Ni diffusing interstitially in bixbyite Sc2O3 (q=+2, unpaired electrons: 2) was studied in RPA+ on HSE06's orbitals (remark: this method missed its lab check), where its migration barrier (in all three dimensions) equals 1.91 eV. Within DFT-r2SCAN, Ar migration by the interstitial mechanism in Si (diamond-cubic, charge 0) is found to have a migration barrier (in all three dimensions) of 1.18 eV. Al diffusing interstitially in bulk 2H-WS2 (No. 194) (q=+1) was studied in DFT-HSE06 (remark: r2SCAN's barrier changed by -0.12 eV from the smaller supercell to the larger, so it may not be converged in the cell's size), where its migration barrier (within the (0 0 1) plane) equals 1.39 eV. Diffusion of Zn-site Ni via Zn vacancies in wurtzite ZnO (No. 186) (q=-2, unpaired electrons: 2) was studied in DFT-r2SCAN, where its migration barrier (within the (0 0 1) plane) equals 0.96 eV, its top of the highest hop in which the guest moves equals 0.77 eV and its upper bound on the migration barrier (in all three dimensions) equals 1.03 eV.